Simulation summary

| Formula | Space group | Case | Theory | Electron band mass [m0] |
|---|---|---|---|---|
| La₂O₆SnSr | P2₁/c, #14 | - | DFT-PBE | 0.52 |
| GeSe₆Sn₂ | - | isolated sheet | TPSS | 0.30 |